First-principles data

r2SCAN+rVV10 gives a (0001)-oriented surface of NbKTe₂ [No. 194] a surface energy per unit area of 0.59 J/m². HSE06 predicts that Mg3(AsO4)2 [P21/c] has a computed minimum vertical gap between the valence and conduction bands of 6.02 eV, a computed E_gap with SO coupling of 6.00 eV, a D_calc of 3.36 g/cm3 and a formation energy with respect to competing phases of -36 meV atom⁻¹.